Calculated properties

r2SCAN+rVV10 gives a 2D form of Bi2 Ge1 Te4 (R3m) (number of layers: 2) (remark: doubtful) an electron affinity of 5.4 eV.